Compound; Space group; System; Functional; Result; measured
arsenopyrite-type FeSbS; -; -; r²SCAN+rVV10; "density 7.13 g/cm³; energy above competing phases 59 meV/atom; cohesive energy 3.89 eV/atom"; density 6.72 g/cm³ (gudmundite, measured on natural mineral)
Cu₃MgFe₂O₈; R-3m; -; r²SCAN+U; formation energy -1.41 eV per atom; -
Nd₅Ir₂; C2/c; (11-1) slab; DFT-r2SCAN; work function 2.78 eV; -
Hf₂Ni₃Si; R-3m; (02-21) slab, no spin; DFT-r2SCAN; work function 4.22 eV; -
Ba₃SrSi₈O₈N₈; P1; -; DFT-HSE06; computed band gap 5.60 eV; -
Ba₅Bi₂O₂; P4/mmm; -; DFT-HSE06; "computed least direct gap 0.72 eV; computed band gap with spin-orbit coupling 0.17 eV"; -
CuAuF₅; P-1; -; DFT-r2SCAN; "shear modulus 17 GPa; Young's modulus 46 GPa"; -
CuGeAsTe; R3m; (11-26) surface; r²SCAN+rVV10; surface energy 0.55 J/m²; -
Ba2Pd8As; Amm2; -; DFT-r2SCAN; volume 19.9 Å³ per atom; -
Y₅ScN₆; C2/m; -; r²SCAN+rVV10; "density 5.65 g/cm³; energy above competing phases 35 meV/atom; cohesive energy 6.60 eV/atom"; -
BaGe₇N₁₀; Pc; (100) slab; DFT-r2SCAN; surface energy 1.31 J/m²; -
ZnSiN2; Pmc21; -; DFT-r2SCAN; "density 4.92 g/cm³; energy above competing phases 53 meV/atom; cohesive energy 4.84 eV/atom"; -
BaPd₂Ge; Pmmn; (001) slab; the study of adsorption in the RPA (on RPBE's orbitals and structures); energy of H on one atom less that at its best other site, in the RPA 0.61 eV; -
C5A3 (C5A3); -; -; DFT-HSE06; net magnetic moment 0.00 μB per atom; -
FeCo₃; Pm-3m; -; DFT-r2SCAN; energy of the cheapest swap of two unlike atoms 0.14 eV; -
Na₂AgIn₃; Pmm2; -; r²SCAN+rVV10; "density 5.83 g/cm³; energy above competing phases 50 meV/atom; cohesive energy 2.38 eV/atom; states at Fermi level 0.33 per eV per atom"; -